Calculated properties

Compound & Space group & Case & Method & Remark & Result \\
\hline
NiSi & Pnma, orthorhombic & N-N pair (N off-centre on a vacant Ni site), MnP prototype, supercell of 96 sites, d = 2.60 Å, d$_{site}$ = 2.65 Å, no host neighbours in common, one N next to 3 Si, the other next to 3 Si and 1 Ni & DFT-r2SCAN & - & displacement of N off the lattice site 1.11 Å \\
GaN & - & As dopant on a N site neighboring a Li dopant on a Ga site (As$_\text{N}$–Li$_\text{Ga}$), charge +1, spin 1/2, about C1 symmetry, nucleus: As with 1 N at 2.01 Å, 1 Li at 2.32 Å and 2 Ga at 2.41 to 2.46 Å, part of the defect and with the most spin & DFT-HSE06 & a lower, rearranged state exists; the isotropic part lacks core polarization; in a test radical the isotropic part was over 25% off the all-electron value & principal ⁷⁵As hyperfine value (smallest in size) 127 MHz; principal ⁷⁵As hyperfine value (middle in size) 137 MHz; principal ⁷⁵As hyperfine value (largest in size) 619 MHz \\
BH$_{3}$* decomposition to BH$_{2}$* and H* on the (10$\bar{1}$5) face of ruthenium carrying 1.8 acetylacetonate groups per square nanometer & - & 1.69 nm² cell, acac: acetylacetonate & optB88-vdW//rev-vdW-DF2 & the same calculation in rev-vdW-DF2 missed its lab check on clean surfaces' barriers; the barrier may be too high, as the path starts above the reactants' lowest state & activation barrier from the adsorbed reactant 0.47 eV; reverse activation barrier from the separately adsorbed products 0.98 eV \\
gaseous CoO & - & name: cobalt monoxide & binary-encounter-Bethe (BEB) theory on G0W0 levels//ωB97X-D3(BJ) & not checked against measurements & electron-impact ionization rate coefficient (Maxwellian electrons, kT = 2 eV) 2.3e-16 m³/s; electron-impact ionization rate coefficient (Maxwellian electrons, kT = 3 eV) 1.6e-15 m³/s; electron-impact ionization rate coefficient (Maxwellian electrons, kT = 5 eV) 8.9e-15 m³/s; electron-impact ionization rate coefficient (Maxwellian electrons, kT = 10 eV) 4.1e-14 m³/s \\
gaseous TiCl(NH2)2 & - & name: diamidochlorotitanium & G0W0@ωB97X-D3(BJ)//ωB97X-D3(BJ) & not checked against measurements & binding energy of occupied level 1 (counted from the highest, with levels of like energy grouped) 7.7 eV; binding energy of occupied level 2 (counted from the highest, with levels of like energy grouped) 10.1 eV; binding energy of occupied level 3 (counted from the highest, with levels of like energy grouped) 10.2 eV; binding energy of occupied level 4 (counted from the highest, with levels of like energy grouped) 11.4 eV; binding energy of occupied level 5 (counted from the highest, with levels of like energy grouped) 12.2 eV; binding energy of occupied level 6 (counted from the highest, with levels of like energy grouped) 13.2 eV \\
hafnon (HfSiO$_{4}$) & - & Cu dopant on a Hf site (Cu$_\text{Hf}$), charge +1, spin 2, about C1 symmetry, nucleus: Cu with 5 O at 1.93 to 2.06 Å, part of the defect and with the most spin & r²SCAN on HSE06 geometries & not checked against measurements; a lower, rearranged state exists & quadrupole coupling eQVzz/h of ⁶³Cu 10.9 MHz \\
product complex of the gas-phase oxygen transfer Ir(CH2CHCH2)(CO)2 + N2O → IrO(CH2CHCH2)(CO)2 + N2 & - & spin-zero state & r²SCAN-D4//ωB97X-D3(BJ) & not checked against measurements; spin-contaminated & enthalpy at 298 K relative to the separated reactants 83.4 kJ/mol \\
the gas-phase dissociative electron attachment e⁻ + BMe3(SMe2) → BMe2(SMe2)⁻ (as loosely held pieces) + CH3 & - & - & PBE0-D3(BJ)//ωB97X-D3(BJ) & not checked against measurements & thermochemical threshold energy at 0 K 2.72 eV \\
Zn dopant at the coincidence-site-lattice interface between Mo(110) and two stacked graphene sheets & - & one solute atom per 1.12 nm², matched at 16:22 surface cells, rotated by 6.2°, graphene strained by -0.1% and -2.6% & RPBE+D4 & not checked against measurements; an idealized interface, with no sites tried inside the graphene; its dispersion energy is unsure; its electronic state is unsure & segregation energy from a substitutional site in bulk Mo (negative if bound) (most stable site) -0.89 eV \\
InGaAs$_{2}$ & - & recoiling As atom, CuAu-ordered zinc blende, struck atom bonded to 2 Ga and 2 In, 144-atom supercell at 0 K, kick along [-1 0.25 0.08], 41° off the nearest bond, aimed 1.6 Å wide of the Ga atom 1.9 Å ahead, single trajectory following a 17.2 eV recoil & r²SCAN molecular dynamics & - & kinetic energy of the struck atom (at 6.41 fs) 16.29 eV; kinetic energy of the struck atom (at 8.14 fs) 15.74 eV; kinetic energy of the struck atom (at 11.72 fs) 14.29 eV; kinetic energy of the struck atom (at 19.51 fs) 11.02 eV; kinetic energy of the struck atom (at 28.25 fs) 9.46 eV; kinetic energy of the struck atom (at 39.94 fs) 8.37 eV \\
Ti-doped Pbcn Hf$_{0.25}$Zr$_{0.75}$O$_{2}$ (3.12 cat.% Ti) & - & fully relaxed, single Zr$_{24}$Hf$_{7}$TiO$_{64}$ SQS & r²SCAN+rVV10 & not checked against measurements & shortest edge of the pseudocubic cell 4.976 Å; middle edge of the pseudocubic cell 5.186 Å; longest edge of the pseudocubic cell 5.654 Å \\
AlN & - & S dopant on a N site neighboring a Zr dopant on an Al site (S$_\text{N}$–Zr$_\text{Al}$), charge -1, spin 1/2, about C1 symmetry, nucleus: Al with 4 N at 1.82 to 1.91 Å, 3.12 Å from the atom with the most spin & PBEsol on HSE06 geometries & the ground state is unsure & quadrupole coupling eQVzz/h of ²⁷Al -5.12 MHz; net spin on the atom (in its Voronoi cell) 0.007 electrons \\
MgO & - & Rh dopant on a Mg site (Rh$_\text{Mg}$), total magnetization (μB): 0 for q = +1, 1 for q = 0 & DFT-HSE06 & such energies were too low in their lab check & vertical emission energy if radiative (electron capture at charge +1) 1.13 eV; vertical photoionization energy (electron release from charge 0) 4.39 eV; vertical emission energy if radiative (hole capture at charge 0) 2.15 eV; vertical photoionization energy (hole release from charge +1) 5.41 eV \\
single hydrogen atom at an oxygen vacancy site in amorphous In-Si-Zn oxide, cation ratio In:Si:Zn = 3:1:2 & - & averaged across sites & DFT-r2SCAN & a learned potential made the glass; not checked against measurements & lowest single-hop barrier (charge +1, from H on metal to a hydroxyl) 1.07 eV; lowest single-hop barrier (charge +1, H moves among the metals) 1.34 eV \\
amorphous In-Zn oxide (In:Zn = 1:3) & - & Zn atom (bonded to 4 O; to 5 O without the defect; 2.27 Å from the defect) at interstitial H (charge -1; as a hydroxyl; nearest metals Zn at 2.3 Å, Zn at 2.4 Å, Zn at 2.5 Å, Zn at 2.5 Å and Zn at 2.5 Å) & LAK on r²SCAN geometries & such values missed their lab check; a learned potential made the glass; it may ionize in a larger cell; metals trap two of the electrons, and in HSE06 such forms are almost never as stable as charge +1 & quadrupole coupling C_Q of ⁶⁷Zn 21.5 MHz \\
initially clean W(110) with 7.1 H atoms added per nm² & - & recoil ejection of WH from the surface, WH kicked as a unit along the outward surface normal, shared ligands included, bound by 10 W-W, 2 W-H and 2 H-W bonds, W 1.07 Å below the topmost atom, 0.85 nm² supercell, T = 0 K, one 11.43 eV recoil trajectory & r²SCAN molecular dynamics & - & gain in potential energy (at 16.19 fs) 1.36 eV; gain in potential energy (at 31.59 fs) 2.96 eV; gain in potential energy (at 50.23 fs) 4.71 eV; gain in potential energy (at 71.83 fs) 6.58 eV; gain in potential energy (at 95.65 fs) 8.09 eV; gain in potential energy (at 127.57 fs) 9.30 eV \\